DFT results

formula	space group	case	method	remark	surface energy [J m⁻²]
Fe2Co(100)	Fmmm	thickness t = 7.0 Å	EAM (force field)	-	1.89
ferroelectric LiNbO3	R3c	(11-20) surface, 10.1 Å film	r2SCAN	doubtful: it includes the strain energy of another functional's geometry	1.17
scheelite-type NaO4I(001)	-	thickness t = 14.7 Å	PET-MAD-S 1.6 (machine-learned potential)	-	0.26
TaAg3	Pm-3m	(111) surface, 7.2 Å film	EAM (force field)	-	1.06
rock salt LiBr(001)	-	thickness t = 16.5 Å	WC	doubtful: it includes the strain energy of another functional's geometry	0.15
In6Sn(100)	C2/m	thickness t = 11.2 Å	PBE	doubtful: it includes the strain energy of another functional's geometry	0.35
Ti2N2O	Cmc21	(110) surface, 10.3 Å film	SevenNet-0 (machine-learned potential)	-	0.91
NiAs-type NiTe	P63/mmc	(11-20) surface, 9.9 Å film	PBE	doubtful: it includes the strain energy of another functional's geometry	0.51
TiSi	Cmmm	(010) surface, 6.2 Å film	PBEsol	-	1.34
LiTlGe	P63mc	(10-10) surface, 3.9 Å film	PBE	doubtful: it includes the strain energy of another functional's geometry	0.60
MgTa2O6(001)	P4_2/mnm	thickness t = 13.8 Å	LDA	doubtful: it includes the strain energy of another functional's geometry	2.67
Pt2Ga3(0001)	P-3m1	thickness t = 10.5 Å	PBE	doubtful: it includes the strain energy of another functional's geometry	0.99